Calculated properties

At the PBEsol on HSE06 geometries level, Sc on Hf's site next to Si on Hf's site in monoclinic HfO2 (P21/c) (charge 0, spin 1/2, about C1 symmetry, nucleus: Hf with 7 O at 2.05 to 2.24 Å, 3.1 Å from the atom with the most spin) (remark: a lower, rearranged state exists) shows a local spin population from Voronoi analysis of -0.003 electrons.